reaction AlH(CH3CH(CH3)O)* → Al(CH3CH(CH3)O)* + H* on Al-terminated Al3Ti(110)
functional: optB88-vdW//rev-vdW-DF2
remark: this method puts whole depositions too far uphill
reaction energy with each species adsorbed separately: 0.61 eV

amorphous TiO2 with 4.1 OH per nm², reaction O-H* + Ru(tmm)(CO)3 → O-Ru(CO)3(tmm·H)* (Ru(tmm)(CO)3 = tricarbonyl(trimethylenemethane)ruthenium) at a full inhibitor layer of aniline (bound by aniline + OH* → C6H6N* + H2O; 2.7 per nm²), less one molecule per cell,, 1.46 nm² cell
functional: r²SCAN+rVV10
remark: not checked against measurements; one patch of a glass that a learned potential made
energy change of reaction from isolated reactants to adsorbed products: -0.90 eV

the reaction IrO* → Ir* + O* on Ir(111)
functional: rev-vdW-DF2
remark: this method puts whole depositions too far uphill
reaction energy with each species adsorbed separately: 1.00 eV

the reaction Ti(NH)Cl3* → TiCl3* + NH* on N/Ti-terminated TiN(100)
functional: rev-vdW-DF2
remark: this method puts whole depositions too far uphill
reaction energy with each species adsorbed separately: 2.00 eV